1. amorphous InGaZnO4 of low density (4.75 g/cm³), O atom (bonded to 2 In and 2 Zn; to 1 In and 2 Zn without the defect; 3.78 Å from the defect) at interstitial H (charge -1; as a hydroxyl; nearest metals Ga at 2.5 Å, Zn at 2.7 Å, In at 2.8 Å, In at 3.1 Å and In at 3.1 Å): LAK on r2SCAN geometries (remark: such values missed their lab check; a learned potential made the glass; metals trap two of the electrons, and in HSE06 such forms are almost never as stable as charge +1; includes a lasting rearrangement of the glass) C_Q(¹⁷O) -1.12 MHz